First-principles data

LuCoC (space group P42/mmc) by r²SCAN => formation enthalpy -0.39 eV/atom
NaGe2N3 (space group Cmc2_1, no. 36) by HSE06 => computed smallest valence-to-conduction band separation at the same k-point 4.13 eV
Ca4Pd5Au3 (space group P2/m, no. 10) by r²SCAN => crystal density 9.05 g/cm3, E_coh per atom 4.01 eV/atom, D(EF) 0.332 per eV per atom
copper indium telluride (space group I-42d, no. 122) by HSE06 => computed energy band gap 1.04 eV; vs expt.: band gap 0.96 eV (chalcopyrite, 300 K)
Cs5Na4Ce3F18 (space group P2_1, no. 4) by r²SCAN+U (remark: the magnetic order is undecided) => highest magnetic moment on any atom 0.93 μ_B, magnetisation μ0M 0.06 T
Ba2AgTeO6 (space group I4/m) by r²SCAN => V/N 14.8 A^3/atom
YOs2IrB2 (space group Cmmm, no. 65) by PBE => shear modulus μ 126 GPa, modulus of elasticity in tension 324 GPa
YPdO2 (space group R-3m, no. 166) by PBEsol => V/N 15.4 A^3/atom
Cs2K3TlO4 (space group P21/m) by r²SCAN => V/N 23.0 A^3/atom
Rb3AgSe2 (space group R-3c) by r²SCAN => crystal density 3.64 g/cm3, formation energy ΔEcp relative to the most competing phases -27 meV/atom, E_coh per atom 2.75 eV/atom
Na2ZrWN4 (space group I-4, no. 82) by HSE06 => computed smallest valence-to-conduction band separation at the same k-point 3.80 eV
Y4Cu3Ga2Ge3 (space group P-6m2) by PBE => formation enthalpy -0.63 eV/atom